First-principles data

Q: What does PBEsol+D3(BJ) give for Ag3SO4F in P-43m, cubic (at 4 GPa)?
A: The cell volume per atom is 12.6 Å³/atom.